Computed values

Within GGA-PBEsol, Te at the fcc Cu Σ9 (221)[1-10] symmetric tilt GB (one segregated atom for every 0.77 nm² of boundary) (remark: only its sign in r2SCAN was checked against measurements) is found to have a change in Griffith work of interfacial separation per solute atom (Rice-Wang, negative if embrittling), solute at the energetically preferred site on either fracture surface of -2.40 eV.
Within GGA-PBEsol, Si substitution for Al at the (112)[1-10] symmetric tilt GB in CuAl2 (θ phase) (one segregated atom for every 0.83 nm² of boundary) (remark: not checked against measurements; the fracture surfaces are metastable) is found to have a change in Griffith work of interfacial separation per solute atom (Rice-Wang, negative if embrittling), solute at the energetically preferred site on either fracture surface of -0.60 eV.
fcc Rh Σ7 (321)[-111] symmetrical tilt boundary containing Cl (one segregated atom for every 0.81 nm² of boundary) was studied in RPBE (remark: only its sign in r2SCAN was checked against measurements), where its Rice-Wang change in work of separation per solute atom, solute left in its as-cleaved position (negative if embrittling) equals -2.80 eV.
Cl at the bcc Mo Σ19 (116)[1-10] symmetric tilt boundary (one segregated atom for every 0.61 nm² of boundary) was studied in r2SCAN meta-GGA (remark: only its sign was checked against measurements), where its change in Griffith work of interfacial separation per solute atom (Rice-Wang, negative if embrittling), solute at the energetically preferred site on either fracture surface equals -3.35 eV and its segregation-induced change in ideal work of fracture per unit area, solute at its most stable site on either fracture surface equals -0.88 J m⁻².
Within RPBE, zirconium segregated at the Mo(001)∥TiN(001) coincidence interface (1 solute per 0.79 nm², 8:9 surface unit cell match, twist angle 45°, TiN strain -0.7% and -0.7%) (remark: the same calculation in r2SCAN missed its lab check; an idealized interface, with no sites tried inside the TiN) is found to have a Rice-Wang strengthening energy per solute atom (positive = strengthening, negative = embrittling), solute remaining on the Mo surface of 0.23 eV.
IrAl(110)/WC-type TaN(0001) CSL heterointerface (Ta-terminated TaN) with interstitial O (1 solute per 1.14 nm², 9:16 surface unit cell match, twist angle 5.9°, TaN strain -0.4% and -4.2%) was studied in GGA-PBEsol (remark: the same calculation in r2SCAN missed its lab check; an idealized interface, with no sites tried inside the TaN; the conductor would break within itself first), where its Rice-Wang change in cleavage work per impurity atom (negative when embrittling), impurity left on the IrAl side of the cleaved interface equals -0.26 eV.
titanium impurity at the (11-24)[1-100] symmetric tilt boundary in hexagonal close-packed ruthenium (one segregated atom for every 0.65 nm² of boundary) was studied in r2SCAN meta-GGA (remark: only its sign was checked against measurements; the host has moments that may be an artifact), where its change in Griffith work of interfacial separation per solute atom (Rice-Wang, negative if embrittling), solute at the energetically preferred site on either fracture surface equals -0.46 eV and its segregation-induced change in ideal work of fracture per unit area, solute at its most stable site on either fracture surface equals -0.11 J m⁻².
Within RPBE, interstitial H at the coincidence interface of Si-terminated CoSi2(111) with N-terminated wurtzite AlN(000-1) (1 solute per 1.10 nm², 9:13 surface unit cell match, twist angle 13.9°, AlN strain 0.7% and 0.7%) (remark: the same calculation in r2SCAN missed its lab check; an idealized interface, with no sites tried inside the AlN; the conductor would break within itself first; includes a transfer of charge that parted faces wouldn't have) is found to have a Rice-Wang change in cleavage work per impurity atom (negative when embrittling), impurity left on the AlN side of the cleaved interface of -2.02 eV.
MnP-type NiSi with W substituted on Si sites at the (110) twin boundary (one segregated atom for every 0.68 nm² of boundary) was studied in r2SCAN meta-GGA (remark: not checked against measurements; the fracture surfaces are metastable), where its change in Griffith work of interfacial separation per solute atom (Rice-Wang, negative if embrittling), solute at the energetically preferred site on either fracture surface equals -0.13 eV, its segregation-induced change in ideal work of fracture per unit area, solute at its most stable site on either fracture surface equals -0.03 J m⁻² and its E(solute at its most stable site on either fracture surface) − E(solute substituted in bulk NiSi) equals -1.54 eV.
P_Ru at the Σ3 (111)[1-10] STGB in CsCl-type RuAl (one segregated atom for every 0.62 nm² of boundary) was studied in GGA-PBEsol (remark: not checked against measurements; the fracture surfaces are metastable), where its change in Griffith work of interfacial separation per solute atom (Rice-Wang, negative if embrittling), solute at the energetically preferred site on either fracture surface equals -1.57 eV.
F at the coincidence interface of Ru(0001) with Ti-terminated TiN(111) (one solute atom per 1.01 nm², matched at 16:13 surface cells, rotated by 13.9°, TiN strained by 0.3% and 0.3%) was studied in RPBE (remark: the same calculation in r2SCAN missed its lab check; an idealized interface, with no sites tried inside the TiN; the conductor would break within itself first), where its Rice-Wang strengthening energy per solute atom (positive = strengthening, negative = embrittling), solute remaining on the Ru surface equals -1.74 eV.
Si segregant at the Ta-terminated Cu(111)/WC-type TaN(0001) coincidence interface (1 solute per 0.66 nm², 4:3 surface unit cell match, twist angle 30°, TaN strain -0.6% and -0.6%) was studied in r2SCAN meta-GGA (remark: this method missed its lab check; an idealized interface, with no sites tried inside the TaN; the host has moments that may be an artifact; the conductor would break within itself first), where its Rice-Wang strengthening energy per solute atom (positive = strengthening, negative = embrittling), solute remaining on the Cu surface equals 0.13 eV and its areal change in interface separation energy caused by the solute, solute left on the Cu surface equals 0.03 J m⁻².
Within RPBE, F at the Rh/TiN coincidence phase boundary with (111) planes facing each other and Ti-terminated TiN (1 solute per 1.00 nm², 16:13 surface unit cell match, twist angle 13.9°, TiN strain -0.4% and -0.4%) (remark: the same calculation in r2SCAN missed its lab check; an idealized interface, with no sites tried inside the TiN; the conductor would break within itself first) is found to have a Rice-Wang strengthening energy per solute atom (positive = strengthening, negative = embrittling), solute remaining on the Rh surface of -1.59 eV.
Within RPBE, Co at the Rh(111)‖3C-SiC(111) coincidence interface, SiC being Si-terminated (1 solute per 0.75 nm², 4:3 surface unit cell match, twist angle 30°, SiC strain 0.7% and 0.7%) (remark: the same calculation in r2SCAN missed its lab check; an idealized interface, with no sites tried inside the SiC; the conductor would break within itself first; includes a transfer of charge that parted faces wouldn't have) is found to have a Rice-Wang change in cleavage work per impurity atom (negative when embrittling), impurity left on the SiC side of the cleaved interface of 0.08 eV.
W substituting for Rh at the Σ5 (310)[001] symmetric tilt grain boundary in CsCl-type RhAl (one solute atom per 0.84 nm²) was studied in r2SCAN meta-GGA (remark: not checked against measurements), where its Rice-Wang change in work of separation per solute atom, solute left in its as-cleaved position (negative if embrittling) equals 1.61 eV, its change in the Griffith work of interfacial separation due to the solute (solute left at the site where cleavage finds it) equals 0.31 J m⁻² and its E_seg^FS (substitutional in bulk RhAl → as-cleaved surface site, negative = bound) equals 0.74 eV.